Computed values

Task: estimate the r²SCAN result for orthorhombic Sc2Pt3Al5 in Cmc2_1, #36.
Answer: mean Bader charge on scandium atoms 1.60 e, mean Bader charge on platinum atoms -3.77 e and mean Bader charge on aluminum atoms 1.63 e

Q: What does r²SCAN give for RbK3As2O5 in Cm?
A: The mean Bader charge on rubidium atoms is 0.84 e, the mean Bader charge on potassium atoms is 0.85 e, the mean Bader charge on arsenic atoms is 1.61 e and the mean Bader charge on oxygen atoms is -1.32 e.

Task: estimate the r²SCAN result for orthorhombic Y2GeSi in Amm2, #38.
Answer: mean Bader charge on yttrium atoms 1.52 e, mean Bader charge on germanium atoms -1.56 e and mean Bader charge on silicon atoms -1.49 e

Task: estimate the r2SCAN+U result for tetragonal Ca6VO8 in I4/mmm, #139.
Answer: mean Bader charge on calcium atoms 1.54 e, mean Bader charge on vanadium atoms 2.18 e and mean Bader charge on oxygen atoms -1.43 e